DFT results

crystal & space group & case & method & remark & result \\
\hline
monoclinic HfO$_{2}$ & P2$_{1}$/c & S$_\text{O}$-Zr$_\text{Hf}$ complex, charge -1, spin 1/2, on the O site with 3 Hf at a mean 2.08 Å, about C1 symmetry, nucleus: Hf with 7 O at 2.05 to 2.25 Å, 3.3 Å from the atom with the most spin & r²SCAN on HSE06 geometries & - & net spin on the atom (in its Voronoi cell) 0.033 electrons \\
3C-SiC & F-43m & Cr on Si's site, 3C polytype, charge +1, spin 1/2, about D2d symmetry, nucleus: C with 4 Si at 1.88 to 1.90 Å, 4.74 Å from the atom with the most spin, mean of 4 alike & r²SCAN on HSE06 geometries & - & net spin on the atom (in its Voronoi cell) -0.007 electrons \\
diamond cubic Si & Fd-3m & Au on Si's site next to interstitial Cr, charge 0, spin 3/2, about C3v symmetry, nucleus: Si with 4 Si at 2.36 Å, 6.07 Å from the atom with the most spin, mean of 6 alike & DFT-HSE06 & may be spin-contaminated; sensitive to the k-mesh & net spin on the atom (in its Voronoi cell) -0.024 electrons; net s spin on the atom (in its PAW sphere) -0.002 electrons; net p spin on the atom (in its PAW sphere) -0.009 electrons; net d spin on the atom (in its PAW sphere) -0.001 electrons \\